| crystal | symmetry | system | method | result |
|---|---|---|---|---|
| NaSbC2O6 | R-3 | - | r2SCAN meta-GGA | volume per atom 12.1 Å3/atom |
| Ag2Tl2SiS4 | Ibam | - | r2SCAN+rVV10 | pressure dependence of the mean index of refraction d⟨n⟩/dP 38.81 10⁻³ per GPa; maximum stress-optic constant C 62.07 per TPa; maximum acousto-optic figure of merit M_2 for longitudinal waves 81.26 10⁻¹⁵ s³/kg; Brillouin figure (n⁷p²/ρv)_max 1915 10⁻⁹ m² s/kg |
| Zn6Ge3Se5S7 | Cm | gap: HSE06, wavelength: 589, thickness: 500 | r2SCAN with spin-orbit coupling, by independent particles and with the shift to HSE06's gap, at 589 nm | n(589 nm) with SOC (for ħω < direct E_g) 2.57; SOC-included birefringence at 589 nm (if the photon energy is less than the direct gap) 0.049 |
| YSbTe2 | P4/mmm | - | r2SCAN+D4 | volume per atom 30.8 Å3/atom |